Computed values

Task: estimate the HSE06 result for the point defect La<sub>Al</sub> in alpha-Al<sub>2</sub>O<sub>3</sub> (R-3c) (charge +2, spin 1, about C1 symmetry, nucleus: O with 3 Al at 1.87 to 1.95 Å, 1 O at 2.12 Å and 1 La at 2.22 Å, 2.12 Å from the atom with the most spin).
Answer: p-projected spin magnetization within the atom's PAW sphere 0.287 electrons

Task: estimate the HSE06 result for W-substituted orthorhombic Pca2_1 Hf<sub>0.5</sub>Zr<sub>0.5</sub>O<sub>2</sub> (W on 6.25% of cation sites) compensated by vacancies on 3.12% of cation sites (fully relaxed, single Zr<sub>15</sub>Hf<sub>14</sub>W<sub>2</sub>O<sub>64</sub> SQS).
Answer: mean strain-clamped static permittivity, electronic plus ionic 25.1, static dielectric tensor component ε<sub>11</sub> at fixed strain, with 1 along the long axis a 21.4, ε<sub>22</sub>(0), electronic plus ionic, at fixed strain 25.6 and static dielectric tensor component ε<sub>33</sub> at fixed strain, with 3 along the polar axis c 28.3

Task: estimate the B3LYP-D4/C-PCM with no outer waters result for the aqueous [TeF<sub>4</sub>(H<sub>2</sub>O)] complex (distorted square pyramidal, S = 0).
Answer: O–H bond length for the most positively charged H 0.975 Å, zero-point vibrational energy (ZPVE) 82.5 kJ mol⁻¹ and CN_Te 5

Task: estimate the scalar-relativistic ωB97M-V result for the Ni–Bi pair (neutral atoms, isolated) (zero of energy at infinitely separated atoms, lowest electronic state obtained) (remark: not checked against measurements; lacks spin-orbit coupling, which matters here).
Answer: interaction energy at a separation of 1 Å 197.3 eV, interaction energy at a separation of 1.1 Å 124.1 eV, interaction energy at a separation of 1.2 Å 78.25 eV, interaction energy at a separation of 1.3 Å 49.73 eV, interaction energy at a separation of 1.4 Å 31.45 eV and interaction energy at a separation of 1.5 Å 19.76 eV

Task: estimate the RPBE on r2SCAN+rVV10 geometries result for a short-circuited Pt(111)/wurtzite Al<sub>0.67</sub>Sc<sub>0.33</sub>N(0001)/Pt(111) capacitor (8 cation planes thick, ordered alloy with zigzag chains of the rarer cation, fcc Pt strained to fit the film, abrupt single-domain model, with 1/3 H added for each outermost cation at its top interface, polarized toward the top interface) (remark: not checked against measurements; includes any change in the interface's reconstruction).
Answer: energy change from the stoichiometric interface (relative to H2 at 0 K, uncorrected) 0.08 eV per H added

Task: estimate the ωB97X-D3(BJ) result for gaseous Te(SH)2 (name: bis(sulfanyl)tellurium).
Answer: net Hirshfeld charge on the Te atom 0.13 e and stockholder (Hirshfeld) charge on each SH fragment -0.06 e

Q: What does rev-vdW-DF2 give for the band of the bend of SiH bonded to three Si (the lower in wavenumber of 2 such; one mode per cell) at the reacting site after the step BH3(g) → BH2* + H* (at the two atoms of one dimer (bare Si and bare Si)) on clean Si(001)-2×1 (2.4 nm² cell) (remark: the product may have lower forms)?
A: The ν̃_harm is 539 1/cm.

Task: estimate the r2SCAN result for the N-for-O substitution in amorphous Ga-Zn oxide with 5 Ga to every 1 Zn (charge +1, as N bonded to an O, with O bonded to Ga at 1.90 Å, Ga at 2.13 Å, and N bonded to Ga at 1.92 Å, Ga at 1.95 Å, Zn at 2.00 Å) (remark: a learned potential made the glass).
Answer: d_O-N 1.483 Å, highest harmonic frequency from a partial Hessian of the defect atoms only 888 1/cm, Bader charge of that O -0.89 e and Bader charge of that N -0.92 e

Q: What does HSE06 on r2SCAN geometries give for GaN (P63mc) with Si on 6.25% of the Ga sites (2.7×10²¹ cm⁻³) (periodic array of neutral dopants, at the undoped r2SCAN lattice, no spin-orbit coupling) (remark: this method missed its lab check)?
A: The Burstein–Moss shift of the undoped host at the same electron concentration in the rigid-band approximation is 2.235 eV, the rigid-band conductivity effective mass of the pure host at the same free-electron density is 0.613 m0 and the unscreened Drude plasma frequency of the pure host with equivalent rigid-band electron doping is 2.49 eV.

Task: estimate the r2SCAN result for the point defect Sb<sub>N</sub> in beta-Si<sub>3</sub>N<sub>4</sub> (N site surrounded by 3 Si atoms averaging 1.74 Å away, m<sub>tot</sub>(q = +1) = 1 μB, m<sub>tot</sub>(q = 0) = 0 μB) (remark: it has rearranged away from the named sites; one charge is never the lowest (negative U); such energies were too low in their lab check).
Answer: vertical transition energy for radiative electron capture, initial charge state +1 2.49 eV, Franck-Condon photoionization energy for electron release from charge 0 4.75 eV, vertical emission energy for recombination of a valence band hole with the defect in charge state 0 0.24 eV and Franck-Condon photoionization energy for hole release from charge +1 2.50 eV

Q: What does r2SCAN give for the point defect Y<sub>Cu</sub> in Cu (Fm-3m) (remark: the same calculation in PBEsol missed its lab check)?
A: The relaxation volume is 16.7 Å^3, the biaxial strain coefficient of the formation energy, (111) plane, tensile strain positive is -218 meV/% and the ∂E<sub>form</sub>/∂ε for [100] uniaxial loading with free lateral relaxation, tensile strain positive is -29 meV/%.

Q: What does RPBE//rev-vdW-DF2 give for the reaction Ti(CH3CH(CH3)O)2(NH3)* → Ti(CH3CH(CH3)OH)(CH3CH(CH3)O)(NH2)* on N/Ti-terminated TiN(100) (remark: this method puts whole depositions too far uphill)?
A: The reaction energy at infinite separation of the adsorbed species is 0.67 eV.